| compound | space group | functional | remark | orientationally averaged effective hole mass (harmonic average) [m_0] |
|---|---|---|---|---|
| monoclinic Sc2GeSnO7 | Cm | DFT-LDA | doubtful | 3.973 |